Compound, Symmetry, Case, Method, Remark, Result
LiInSi2O6, C2/c, (110) surface, r2SCAN meta-GGA, -, ionization energy 7.40 eV
trigonal Cu2SrSiS4, "P3121, No. 152", -, HSE06 hybrid DFT, -, net magnetic moment μ 0.00 μB per atom
(3 1 0)-oriented tetragonal HgNa2SiSe4 surface, "I-42m, No. 121", -, r²SCAN+rVV10, perhaps lowered by a distortion, surface formation energy 0.43 J/m²
(3 1 -1)-oriented monoclinic ordered ZnSiSb1.9375P0.0625 surface, "C2, No. 5", -, r2SCAN meta-GGA, may be polar, surface formation energy 0.70 J/m²
monoclinic ScBiS3, "P21/m, No. 11", -, r²SCAN+rVV10, -, heat of formation -1.28 eV atom⁻¹
huntite-type thulium aluminum borate, -, -, HSE06 hybrid DFT, 4f levels left out, computed direct band gap 7.71 eV
MnFe3Si4, R3, (10-11) surface, r2SCAN meta-GGA, -, surface formation energy 1.95 J/m²
rhombohedral YRbO2, "R-3m, No. 166", -, r²SCAN+rVV10, -, bulk elastic modulus 91 GPa
monoclinic PtIr3La6, "P21/m, No. 11", "neutral Ir monovacancy, Ir-rich growth conditions", r2SCAN meta-GGA, -, energy of formation 1.74 eV
orthorhombic Ga3Cu2Hf2, "Cmcm, No. 63", -, r2SCAN meta-GGA, -, G 76 GPa; Young's modulus (Y) 192 GPa
Zr2Zn2In, Cmmm, (130) surface, r2SCAN meta-GGA, -, surface formation energy 1.66 J/m²
orthorhombic Au2Se3O10, "Cmc21, No. 36", -, r²SCAN+rVV10, -, bulk elastic modulus 43 GPa
corundum-type Mg4Ta2O9, P-3c1, -, evGW0 from r²SCAN, -, Eg^dir (evGW₀) 7.30 eV
Zr36Pb12SiO12, P1, no spin, r2SCAN meta-GGA, -, crystal density 8.68 g cm⁻³; E_coh 5.79 eV atom⁻¹; density of states at the Fermi level 0.602 per eV per atom
orthorhombic ZnSr2Li, "Amm2, No. 38", -, r2SCAN meta-GGA, -, bulk elastic modulus 19 GPa
tetragonal Be2EuN2, "I4/mcm, No. 140", -, r²SCAN+rVV10, -, bulk elastic modulus 122 GPa
orthorhombic VBiCa2O6, "Cmc21, No. 36", -, an optimally tuned hybrid with spin-orbit coupling, -, computed band-gap energy 4.71 eV
tetragonal ZrPbO4, "I41/a, No. 88", -, r²SCAN+rVV10, -, E_surf of the energetically most favourable (001) termination 1.229 J/m²
tetragonal Bi2ZnCa, "P4/nmm, No. 129", -, r2SCAN meta-GGA, -, heat of formation -0.46 eV atom⁻¹
(1 1 1)-oriented cubic Pt2Li surface, "Fd-3m, No. 227", -, r2SCAN meta-GGA, -, WF 4.06 eV
tetragonal Cu8BaSi4, "I4/mcm, No. 140", -, r2SCAN meta-GGA, -, heat of formation -0.23 eV atom⁻¹
cubic Cu6GdO8Cl, "Fm-3m, No. 225", -, r²SCAN+U, -, atomic volume 12.3 A^3/atom
orthorhombic Rh5Cr, "Cmmm, No. 65", transition: Curie, r²SCAN linear response, -, mean-field Curie temperature from linear-response theory 698 K; Weiss temperature from linear-response exchange parameters 698 K; energy width of the spin-wave dispersion from a linear-response (LR) calculation 236 meV
AgRhS2, P21/m, -, the Wannier-Mott model (on r²SCAN's masses and permittivity), by the Wannier-Mott model, computed Eb of the optical-gap exciton 0.02 eV